Computed values

HSE06 ΔSCF gives a Si atom (bonded to 4 O at 1.59 to 1.65 Å; 1.7 Å from the defect's centre; 0.3 Å into the amorphous SiO2 from the interface) at an O vacancy (charge +2; 1.9 Å into the amorphous SiO2 from the interface) in a stack of Hf₀.₅Zr₀.₅O₂ (orthorhombic, (100) orientation) on SiO₂ (amorphous) (remark: atoms' shifts narrowly missed their lab check; one small model of the interface; the alloy is an ordered stand-in; includes a wider rearrangement of the stack; atoms move off their sites; the defect has rebonded away from its first site; the frozen core made Si's shifts 12% too large in test molecules) a XPS binding-energy shift of Si 2p from the same atom's defect-free value of -0.35 eV.
HSE06 ΔSCF predicts that a Si atom (bonded to 1 O at 1.64 Å, 1 P at 2.33 Å and 2 Si at 2.33 to 2.35 Å; bonded to the added P; 0.7 Å into the Si0.75Ge0.25 from the Si0.75Ge0.25/SiO2 interface at the channel's lower face) at a Si dangling bond (backed by two Ge and one Si) with P in place of the Si (charge 0; 0.5 Å into the Si0.75Ge0.25 from the Si0.75Ge0.25/SiO2 interface at the channel's lower face) in a stack of HfO₂ with an interfacial layer of SiO₂ on Si₀.₇₅Ge₀.₂₅(001) strained to match silicon (remark: atoms' shifts narrowly missed their lab check; one small model of the interface; the alloy is an ordered stand-in; the frozen core made Si's shifts 12% too large in test molecules) has a XPS binding-energy shift of Si 2p from the same atom's defect-free value of 0.17 eV.
r2SCAN ΔSCF on HSE06 geometries gives a Si atom (bonded to 4 O at 1.58 to 1.72 Å; 4.2 Å from the defect's centre; 0.9 Å into the amorphous SiO2 from the interface) at interstitial H (charge +1; 0.9 Å into the amorphous SiO2 from the interface) in a stack of all-amorphous HfO₂-on-SiO₂ stack (remark: atoms' shifts narrowly missed their lab check; one small model of the interface; the frozen core made Si's shifts 12% too large in test molecules) a Si 2p BE shift (reference: mean peak position inside the amorphous SiO₂, defect absent) of -0.10 eV.
PBEsol ΔSCF on r2SCAN geometries gives the Hᵢ-Si_In associate in zinc-blende InP (charge 0, atom: Si with 1 H at 1.53 Å and 4 P at 2.30 to 2.82 Å, part of the defect) (remark: such values missed their lab check; one k-point can split like atoms by about 0.3 eV; the frozen core may make Si's shifts 10 to 20% too large) a Si 2p XPS chemical shift vs. Si on the In site (q = +1) of -0.69 eV.
HSE06 ΔSCF predicts that a Si atom (bonded to 3 O at 1.62 to 1.65 Å and 1 Si at 2.39 Å; 1.3 Å from the defect's centre; 3.8 Å into the amorphous SiO2 from the interface) at an O vacancy (charge 0; 3.2 Å into the amorphous SiO2 from the interface) in a stack of all-amorphous SiO₂-on-InGaZnO₄ stack (remark: atoms' shifts narrowly missed their lab check; one small model of the interface; the frozen core made Si's shifts 12% too large in test molecules) has a XPS binding-energy shift of Si 2p from the same atom's defect-free value of -0.69 eV.
PBEsol ΔSCF on HSE06 geometries predicts that a Si atom (bonded to 1 O at 1.60 Å, 1 F at 1.67 Å and 2 Si at 2.33 to 2.36 Å; bonded to the added F; 0.5 Å into the Si from the interface) at an O vacancy with added F (charge +1; 0.5 Å into the amorphous HfO2 from the interface) in a stack of HfO₂-covered Si(001) (remark: atoms' shifts narrowly missed their lab check; one small model of the interface; the frozen core made Si's shifts 12% too large in test molecules) has a XPS binding-energy shift of Si 2p from the same atom's defect-free value of 0.22 eV, an initial-state Si 2p binding energy shift relative to the same atom in the defect-free structure of 0.15 eV and a screening part of the defect-induced Si 2p core-level shift (same atom, with vs. without the defect) of 0.07 eV.
PBEsol ΔSCF on HSE06 geometries predicts that a Si atom (bonded to 1 F at 1.57 Å and 3 O at 1.62 to 1.64 Å; bonded to the added F; 3.8 Å into the amorphous SiO2 from the interface) at a Si dangling bond (backed by three O) with added F (charge 0; 4.0 Å into the amorphous SiO2 from the interface) in a stack of SiO₂/Si(001) (model 4) (remark: atoms' shifts narrowly missed their lab check; one small model of the interface; the frozen core made Si's shifts 12% too large in test molecules) has a XPS binding-energy shift of Si 2p from the same atom's defect-free value of 0.85 eV, an initial-state Si 2p binding energy shift relative to the same atom in the defect-free structure of 0.66 eV and a screening part of the defect-induced Si 2p core-level shift (same atom, with vs. without the defect) of 0.19 eV.
PBEsol ΔSCF on HSE06 geometries predicts that a Si atom (bonded to 2 Si at 2.36 Å and 1 Ge at 2.48 Å; 2.1 Å from the defect's centre; 6.0 Å into the Si0.5Ge0.5 from the interface) at a Ge vacancy (charge -2; 4.9 Å into the Si0.5Ge0.5 from the interface) in a stack of coherently strained Si₀.₅Ge₀.₅ on (001) silicon (remark: atoms' shifts narrowly missed their lab check; one small model of the interface; the frozen core made Si's shifts 12% too large in test molecules) has a Si 2p CLS vs. the mean BE in the defect-free Si₀.₅Ge₀.₅ interior of -0.66 eV, an initial-state component of the Si 2p binding-energy shift, referenced to the average peak position inside the pristine Si₀.₅Ge₀.₅ of -0.46 eV and a screening contribution to the Si 2p core-level shift, referenced to the average inside the Si₀.₅Ge₀.₅ without the defect of -0.20 eV.
HSE06 ΔSCF predicts that a Si atom (bonded to 3 O at 1.59 to 1.62 Å and 1 N at 1.69 Å; 4.2 Å from the defect's centre; 0.4 Å into the amorphous SiO2 from the interface) at interstitial O (charge +1; spin moment 1 μB; 0.6 Å into the amorphous Si3N4 from the interface) in a stack of SiO₂/Si₃N₄ interface (remark: atoms' shifts narrowly missed their lab check; one small model of the interface; the mean of any spin-split line; the frozen core made Si's shifts 12% too large in test molecules) has a XPS binding-energy shift of Si 2p from the same atom's defect-free value of 0.32 eV.
HSE06 ΔSCF predicts that a Si atom (bonded to 1 N at 1.75 Å and 3 C at 1.85 to 1.96 Å; 3.0 Å from the defect's centre; 2.2 Å into the 4H-SiC from the interface) at interstitial H (charge +1; 4.8 Å into the 4H-SiC from the interface) in a stack of nitrided SiO2 on 4H-SiC(11-20) (remark: atoms' shifts narrowly missed their lab check; one small model of the interface; the frozen core made Si's shifts 12% too large in test molecules) has a XPS binding-energy shift of Si 2p from the same atom's defect-free value of 1.15 eV.
r2SCAN ΔSCF on HSE06 geometries gives a Si atom (bonded to 3 O at 1.63 to 1.65 Å and 1 Si at 2.47 Å; 1.4 Å from the defect's centre; 5.9 Å into the amorphous SiO2 from the other interface) at an O vacancy (charge 0; 5.6 Å into the amorphous SiO2 from the interface) in a stack of SiO₂/strained-Si₀.₅Ge₀.₅(001) (in-plane lattice constant of Si) (remark: atoms' shifts narrowly missed their lab check; one small model of the interface; the alloy is an ordered stand-in; the frozen core made Si's shifts 12% too large in test molecules; includes this model's interface dipole) a Si 2p CLS vs. the mean BE in the defect-free Si₀.₅Ge₀.₅ interior of 3.64 eV.
PBEsol ΔSCF on HSE06 geometries predicts that a Si atom (bonded to 1 F at 1.59 Å, 2 O at 1.60 to 1.62 Å and 1 Si at 2.32 Å; bonded to the added F; 1.3 Å into the amorphous SiO2 from the interface) at a Si dangling bond (backed by two O and one Si) with added F (charge 0; 1.7 Å into the amorphous SiO2 from the interface) in a stack of SiO2 on Si0.75Ge0.25(110) strained to Si (remark: atoms' shifts narrowly missed their lab check; one small model of the interface; the frozen core made Si's shifts 12% too large in test molecules) has a XPS binding-energy shift of Si 2p from the same atom's defect-free value of 0.77 eV, an initial-state Si 2p binding energy shift relative to the same atom in the defect-free structure of 0.58 eV and a screening part of the defect-induced Si 2p core-level shift (same atom, with vs. without the defect) of 0.19 eV.
PBEsol ΔSCF on HSE06 geometries predicts that a Si atom (bonded to 1 O at 1.66 Å, 1 S at 2.13 Å and 2 Si at 2.29 to 2.31 Å; bonded to the added S; 0.8 Å into the Si from the Si/SiO2 interface at the channel's upper face) at a Si dangling bond (backed by two Si and one O) with added SH (charge 0; at the Si/SiO2 interface at the channel's upper face) in a stack of HfO₂/SiO₂/Si(001) (remark: atoms' shifts narrowly missed their lab check; one small model of the interface; the frozen core made Si's shifts 12% too large in test molecules) has a XPS binding-energy shift of Si 2p from the same atom's defect-free value of 0.27 eV, an initial-state Si 2p binding energy shift relative to the same atom in the defect-free structure of 0.40 eV and a screening part of the defect-induced Si 2p core-level shift (same atom, with vs. without the defect) of -0.13 eV.
PBEsol ΔSCF on r2SCAN geometries predicts that Si on C's site next to interstitial O in 4H-SiC (space group P63mc) (4H polytype, charge 0, on the C site with 4 Si at 1.89 Å, atom: Si with 1 O at 1.61 Å and 3 Si at 2.11 to 2.14 Å, part of the defect) (remark: such values missed their lab check; the frozen core may make Si's shifts 10 to 20% too large) has a Si 2p core-level shift with respect to the site-averaged pristine bulk value of -2.05 eV.
PBEsol ΔSCF on r2SCAN geometries predicts that the Si_Ga-Si_Ga associate in 3C-GaP (charge 0, atom: Si with 4 P at 2.27 to 2.56 Å and 1 Si at 2.54 Å, part of the defect) (remark: such values missed their lab check; one k-point can split like atoms by about 0.3 eV; the frozen core may make Si's shifts 10 to 20% too large) has a Si 2p XPS chemical shift vs. Si on the Ga site (q = +1) of -0.71 eV.
PBEsol ΔSCF on HSE06 geometries predicts that a Si atom (bonded to 1 O at 1.62 Å, 2 N at 1.70 to 1.77 Å and 1 S at 2.12 Å; bonded to the added S; 3.6 Å into the amorphous Si4O5N2 from the interface) at an N dangling bond (backed by two Si) with S in place of the N (charge 0; 4.0 Å into the amorphous Si4O5N2 from the interface) in a stack of Si₄O₅N₂-covered Si(001) (remark: atoms' shifts narrowly missed their lab check; one small model of the interface; the frozen core made Si's shifts 12% too large in test molecules) has a XPS binding-energy shift of Si 2p from the same atom's defect-free value of 0.02 eV, an initial-state Si 2p binding energy shift relative to the same atom in the defect-free structure of 0.24 eV and a screening part of the defect-induced Si 2p core-level shift (same atom, with vs. without the defect) of -0.22 eV.